[r2SCAN+rVV10] RbAg3Te2 in C2/m, (111) surface, ending in Ag over Te, from the bulk band edges: ionization potential (IP) = 4.26 eV